Computed values

r²SCAN+rVV10//rev-vdW-DF2 run on reaction Mo(acac)3* + H* → Mo(acac)2* + Hacac* on Mo(110), Hacac: acetylacetone (enol), acac: acetylacetonate (remark: the same calculation in rev-vdW-DF2 missed its lab check; the saddle is only one stage's, and another may be higher; a much lower path may exist; DFT didn't follow the whole path) finished: activation barrier from the separately adsorbed reactants = 2.52 eV
r²SCAN+rVV10//rev-vdW-DF2 run on reaction Pt(CH3)3(Cp)* + H* → Pt(CH3)3* + CpH* on Si-terminated PtSi(011) (axes b < a < c) (remark: the same calculation in rev-vdW-DF2 missed its lab check; the path may rise further; a much lower path may exist; only an estimate, as no saddle converged) finished: activation barrier from the separately adsorbed reactants = 1.26 eV
optB88-vdW//rev-vdW-DF2 run on reaction Nb(N(CH3)2)2* + H* → Nb(N(CH3)2)* + HN(CH3)2* on Si-terminated NbSi2(10-12) (remark: the same calculation in rev-vdW-DF2 missed its lab check) finished: activation barrier from the separately adsorbed reactants = 1.34 eV
optB88-vdW//rev-vdW-DF2 run on migration of one CH3CH(CH2)CH3 group from surface-bound Al(CH3CH(CH2)CH3)3Cl to surface-bound TiCl3 to produce Al(CH3CH(CH2)CH3)2Cl* and Ti(CH3CH(CH2)CH3)Cl3* on the Al-terminated Al3Ti(110) slab (remark: the same calculation in rev-vdW-DF2 missed its lab check; only an estimate, as no saddle converged) finished: activation barrier from the separately adsorbed reactants = 0.65 eV